At the BEEF-vdW level, AlInPSb [P3m1, trigonal] shows an enthalpy of formation of -0.21 eV/atom.
According to HSE12+SOC, Co4MoNi2W [Cmmm, orthorhombic] has a near-Fermi-level density of states (DOS, window half-width ≈ 0.2 eV) of 0.339 states/eV per atom.
At the HSE06+D3(BJ) level, S3SeZr2 [Fmm2, orthorhombic] (at 16 GPa) shows a V/N of 16.0 Å³ per atom.
According to MACE-MPA-0 (machine-learned potential), Rb2Ga2PbSn [P4mm] has a lowest zone-center optical phonon frequency (negative if imaginary) of 37.31 cm^-1.
According to DFT (r2SCAN), Al2AsN [R-3m, rhombohedral] has a ρ_calc of 3.856 g/cc, an avg. NN distance rNN of 2.107 angstrom, a cell length a of 3.015 angstrom, a length of lattice vector c of 46.90 angstrom and an average distance from the N site to its 4 nearest neighbors of 1.904 angstrom.
At the Stillinger-Weber (force field) level, Cd4ZnSeTe4 [I-4m2] shows an arithmetic mean of the Voigt and Reuss shear moduli of 21.51 GPa, an E_Hill of 55.92 GPa, a C11 of 79.61 GPa, a C12 of 26.52 GPa, a C13 of 34.64 GPa and a C33 of 68.68 GPa.
At the DFT-PBEsol level, FeMn [P4/nmm, tetragonal] (remark: doubtful) shows a magnetization M of 1.49 Bohr magnetons per atom.
According to DFT (r2SCAN), W2Co2Ni3 [Cmmm] has a ρ_calc of 12.81 g/cc, an avg. NN distance rNN of 2.435 angstrom, a cell length a of 3.871 angstrom, a cell parameter along the b axis of 17.43 angstrom, a length of lattice vector c of 2.542 angstrom and an average distance from the W site to its 12 nearest neighbors of 2.622 angstrom.
According to PET-OMAD-S (machine-learned potential), Zr2Nb4Mo2Si3Ge [C2] has an arithmetic mean of the Voigt and Reuss shear moduli of 80.36 GPa, an E_Hill of 206.4 GPa, a polycrystalline Poisson's ratio ν (Hill average) of 0.284, a polycrystalline longitudinal sound velocity of 5.910 km/s, a transverse elastic wave velocity in the polycrystal of 3.246 km/s and an elastic-constant Debye temperature TD of 424.2 K.
According to PET-OMat-S (machine-learned potential), AuCsTe3U [Cmcm, orthorhombic] has a V/N of 36.9 Å³ per atom.
At the DFT (LDA) level, SSb [P63/mmc, hexagonal] shows a near-Fermi-level density of states (DOS, window half-width ≈ 0.2 eV) of 0.405 states/eV per atom and a Fermi-surface average of vF of 9.441 10⁵ m/s.
At the DFT (LDA) level, Ba2YNbO6 [Fm-3m] (remark: doubtful) shows a hole effective mass mh* harmonically averaged over directions of 1.378 m_0.
According to DFT (LDA), AgGe2Zr [P4/nmm, tetragonal] (on the lattice of ZrCuGe2) (remark: doubtful) has a near-Fermi-level density of states (DOS, window half-width ≈ 0.2 eV) of 0.387 states/eV per atom.
According to PET-OMat-S (machine-learned potential), FeIr4 [C2/m, monoclinic] (-3% biaxial strain in the (001) plane) has a strain energy per atom of 54.70 meV atom⁻¹ and a mean biaxial stress (tension positive) of -22.30 GPa.
At the SevenNet-l3i5 (machine-learned potential) level, AlFeGa [P42/mmc, tetragonal] (remark: not the ground state) shows a V/N of 15.4 Å³ per atom.
According to AM05, AuW3 [Pm-3n, cubic] has a V/N of 15.8 Å³ per atom.